Simulation summary

| Formula | Symmetry | Case | Functional | R at 450 nm [%] | Negative of the ratio of the real to the imaginary part of the permittivity at 450 nm | Perceptual lightness L* | a* (redness/greenness) | Yellowness (b*) | Chroma |
|---|---|---|---|---|---|---|---|---|---|
| NbRuB3 | Cmcm | wavelength: 450, thickness: 10 | GGA-PBEsol | 55 | 0.00 | 80 | 1 | 2 | 2 |